interstitial hydrogen near the interface of a HfO₂/SiO₂ stack on Si₀.₇₅Ge₀.₂₅(001) strained to the Si lattice, defect 0.4 Å deep in Si₀.₇₅Ge₀.₂₅ from interface 4, bottom (001) face adjoining SiO₂, attached to 2 Si when its charge is +1 and 1 Si when it is -1 / HISS (remark: one site in one model; a metastable level in HSE06; the same calculation in HSE06 missed its lab check) / transition level above valence band of Si0.75Ge0.25 (+1/0): 0.88 eV
gas-phase reaction NH3 + cyclo[CH2SiH2CH2SiH2] → CH3SiH2CH2SiH2NH2, second reactant: a molecular model of a carbosilane ring of two Si; surface modeled: a low-k organosilicate / transition-state theory with Eckart tunneling on r²SCAN-D4//ωB97X-D3(BJ) (remark: not checked against measurements) / log10 of the rate constant in cm³ molecule⁻¹ s⁻¹ (100 °C, high-pressure limit): -31.1 / log10 of the rate constant in cm³ molecule⁻¹ s⁻¹ (200 °C, high-pressure limit): -27.3 / log10 of the rate constant in cm³ molecule⁻¹ s⁻¹ (300 °C, high-pressure limit): -24.8 / log10 of the rate constant in cm³ molecule⁻¹ s⁻¹ (400 °C, high-pressure limit): -23.0
amorphous InGaZnO₄ cooled from the melt at 270 K/ps, Zn atom (bonded to 4 O at 1.92 to 2.09 Å), pristine, quenched model 2 / DFT-r2SCAN (remark: such values missed their lab check; a learned potential made the glass; the sign means little, as η is near 1) / quadrupole coupling C_Q of ⁶⁷Zn: 23.2 MHz / field-gradient asymmetry η: 0.98
amorphous hydrogenated silicon carbonitride (a-SiCN:H) containing 39 at.% hydrogen (Si₃₆N₂₂C₂₈H₅₄ model), reaction Si-CH3 + HBr → Si-Br + CH4 of one molecule with one Si-CH3 bond, after reaction at a single typical site (originally: bond length 1.86 Å, attacked Si with 2 N and 2 C neighbors, departing C with 3 H and 1 Si at 110°, 111° and 112° to the bond) / r²SCAN+rVV10 (remark: the glass is a bond-switching model) / distance from the attacked Si to the molecule's Br: 2.24 Å
hexagonal LiHg₃ (P6₃/mmc), structure optimized with r2SCAN / PBEsol + Boltzmann transport with a constant relaxation time (remark: the same calculation in r2SCAN missed its lab check on Hall coefficients for a constant mean free path) / ordinary weak-field Hall coefficient at 295 K (negative if electron-like) (field along a): -1.34 ×10⁻¹⁰ m³/C / ordinary weak-field Hall coefficient at 295 K (negative if electron-like) (field along c): -1.76 ×10⁻¹⁰ m³/C / ordinary weak-field Hall coefficient at 295 K (negative if electron-like) (averaged over directions): -1.48 ×10⁻¹⁰ m³/C
HCl on the Si(100)-(2×1):H surface, one H on every dimer atom, undissociated, 0.85 molecules/nm² / RPBE-D3//r²SCAN+rVV10 (remark: not checked against measurements) / adsorption energy (negative if bound): -0.16 eV
elementary step SiCl₃N(CH₃)₂* + * → SiCl₂N(CH₃)₂* + Cl* on tetragonal WSi₂(112) with Si termination / optB88-vdW//rev-vdW-DF2 (remark: not checked against measurements) / reaction energy (each species adsorbed separately): -1.42 eV
gaseous AgCl(CO), name: carbonylchlorosilver / ωB97X-D3(BJ) / zero-point energy: 0.230 eV / lowest harmonic wavenumber: 68 cm-1 / highest harmonic wavenumber: 2280 cm-1
monoclinic (P21/c) ZrO2 with Y on 3.12% of the cation sites and F on 1.56% of the anion sites, stress-free, one quasi-random Zr31YO63F cell / r²SCAN+rVV10 (remark: not checked against measurements) / energy relative to the polar Pca21 phase: -30.7 meV per formula unit
bare Ru(0001) slab, reaction Hf(NMe2)4 → Hf(NMe2)3* + NMe2* (Hf(NMe2)4 = tetrakis(dimethylamido)hafnium) at a full inhibitor layer of ethanol (bound by EtOH → C2H5O* + ½ H2; 5.7 per nm²), less one molecule per cell,, lateral cell area: 1.57 nm² / r²SCAN+rVV10 (remark: an unconfirmed saddle; the inhibitors move aside, over an unknown barrier) / Bader charge of the reacting Ru atom at the transition state: 0.20 e / Bader charge of the reacting Hf atom at the transition state: 2.49 e / Bader charge of the reacting N atom at the transition state: -1.08 e
gaseous HfOCl2, name: dichlorooxohafnium / ωB97X-D3(BJ) / Hf-O distance: 1.741 Å / Hf-Cl distance (center to ligand): 2.370 Å / Cl-Hf-Cl angle: 124 degrees / Cl-Hf-O angle: 115 degrees
an isolated pair of neutral Sr and Ba atoms, lowest electronic state found, relative to the separate atoms / scalar-relativistic MP2 (remark: not checked against measurements; less sure, as one determinant describes the pair poorly) / interaction energy (2.4 Å apart): 4.275 eV / interaction energy (2.6 Å apart): 2.997 eV / interaction energy (2.8 Å apart): 2.286 eV / interaction energy (3 Å apart): 1.883 eV / interaction energy (3.75 Å apart): 0.717 eV
the reaction H2O* + O* → 2 OH* on Si-terminated tetragonal MoSi2(112) precovered with 14.5 O per nm², 1.24 nm² cell / r²SCAN+rVV10//rev-vdW-DF2 (remark: the same calculation in rev-vdW-DF2 missed its lab check on clean surfaces' barriers; the surface itself rearranges; the layer rearranges into a lower form than its reference; the layer has a lower arrangement that the search missed; may include a further rebuilding of the surface) / reverse activation barrier from the separately adsorbed products: 0.05 eV
gas-phase ion-pair formation e⁻ + La(iPrCp) → La⁺ + iPrCp⁻ + e⁻ / B2GP-PLYP-D3(BJ)//ωB97X-D3(BJ) (remark: not checked against measurements; a ground state's spin is unsure; an atom's spin-orbit lowering may be too small) / thermochemical threshold energy at 0 K: 8.07 eV
cubic BAs (F-43m), interstitial H, charge -1, no free-carrier scattering, 1e20 defects/cm³ / HSE06 (partly with r²SCAN force constants) + T-matrix and Boltzmann transport (remark: the same calculation in r2SCAN missed its lab check on dopants that give free carriers; from a small supercell, whose images affect the defect strongly) / mean phonon-defect scattering rate from the force-constant change alone (1.5 THz): 0.17 ns⁻¹ / mean phonon-defect scattering rate from the force-constant change alone (2 THz): 0.60 ns⁻¹ / mean phonon-defect scattering rate from the force-constant change alone (3 THz): 4.9 ns⁻¹ / mean phonon-defect scattering rate from the force-constant change alone (4 THz): 33 ns⁻¹ / mean phonon-defect scattering rate from the force-constant change alone (6 THz): 41 ns⁻¹ / mean phonon-defect scattering rate from the force-constant change alone (8 THz): 32 ns⁻¹
conversion of [HfF₃(OH)₃]²⁻ and HF to [HfF₄(OH)₂]²⁻ and H₂O in the aqueous phase / PBE0-D3(BJ)/SMD//B3LYP-D4 with 12 explicit outer waters (remark: not checked against measurements, and ωB97M-V/SMD's mean absolute error on binding constants is 1.8 log units) / log10 of the equilibrium constant at 25 °C: 9.0